Q: What does r2SCAN+rVV10 give for the reaction O-H* + AlMe2(OiPr) → O-AlMe(OiPr)* + CH4 (AlMe2(OiPr) = isopropoxodimethylaluminium) at a full inhibitor layer of bis(dimethylamino)dimethylsilane (bound by SiMe2(NMe2)2 + H* → SiC4H12N* + C2H7N; 2.1 per nm²) on amorphous SiO2 with 4.1 OH per nm² (1.45 nm² cell) (remark: one patch of a glass that a learned potential made; the slab has a lower form)?
A: The Bader charge of the reacting O atom at the transition state is -1.59 e, the Bader charge of the reacting H atom at the transition state is 0.57 e, the Bader charge of the reacting Al atom at the transition state is 2.48 e and the Bader charge of the reacting C atom at the transition state is -0.72 e.